First-principles data

Formula  Symmetry  Case  Theory  Remark  Result
rock-salt LaSb  Fm-3m  (001) surface, 9.8 Å film  PBEsol  -  work function 3.7 eV
Al2 Ga1 P3  Imm2, #44  (010) facet, 17.4-Å-thick slab  PW91  -  ionization potential 5.6 eV
PbBrI  P3m1  sheet, 4 layers  WC  doubtful  electron affinity 4.5 eV
C2 Sc1 Ta1  R-3m, #166  (11-20) facet, 4.8-Å-thick slab  PBEsol  -  mean distance to the nearest neighbour 2.154 Å; distance between the film's outermost nuclei 3.147 Å; shortest distance between two atoms 2.104 Å
Cu1 Ti2  I4/mmm, #139  Mo dopant on a Ti site (Mo_Ti), 1 of 18 replaced  PET-OMAD-S (machine-learned potential)  -  substitution energy 0.7 eV
N2 V1 W1  Imm2, #44  Nb dopant on a vanadium site (Nb_V), 1 of 8 replaced  PBEsol  -  substitution energy 0.5 eV
P1 S3 Sn1  R-3, #148  freestanding sheet, 1L  PBE0@PBE  -  electron affinity 3.5 eV
MgFeF4  Cmmm  (100) surface, 6.7 Å film  PBEsol  -  electron affinity 5.4 eV